Computed values

1. Ag2Se (P212121), holes: r2SCAN with spin–orbit coupling (remark: The undoped crystal's own electrons and holes change the coefficient by 10 μV/K or more up to 10²⁰ per cm³ at 300 K, up to 10²⁰ at 600 K and up to 10²¹ at 900 K, and the second set's often at heavier doping and lower temperature too. Those values, of which some even have their sign reversed, hang on the overlap, and on giving electrons and holes the same relaxation time. r2SCAN can close a real gap. HSE06 gives these bands no gap) maximum PF/τ at room temperature 9.4 ×10¹⁰ W/(m K² s), maximum PF/τ at 600 K 31 ×10¹⁰ W/(m K² s), maximum PF/τ at 900 K 43 ×10¹⁰ W/(m K² s)
2. orthorhombic ZnBeTe2 (Pmn2_1), electron carriers: HSE06 with spin–orbit coupling highest power factor normalised by the relaxation time at room temperature with a Seebeck coefficient of magnitude no less than 100 microvolts per K 8.9 ×10¹⁰ W/(m K² s), highest power factor normalised by the relaxation time at 600 K with a Seebeck coefficient of magnitude no less than 100 microvolts per K 43 ×10¹⁰ W/(m K² s)
3. monoclinic SrB2S4 (P2_1/c), hole carriers: HSE06 with spin–orbit coupling maximum PF/τ at room temperature 15 ×10¹⁰ W/(m K² s), maximum PF/τ at 600 K 20 ×10¹⁰ W/(m K² s), maximum PF/τ at 900 K 21 ×10¹⁰ W/(m K² s)
4. tetragonal LaZn2PN4 (I-42m), hole carriers: HSE06 with spin–orbit coupling maximum PF/τ at room temperature 30 ×10¹⁰ W/(m K² s), maximum PF/τ at 600 K 68 ×10¹⁰ W/(m K² s), maximum PF/τ at 900 K 88 ×10¹⁰ W/(m K² s)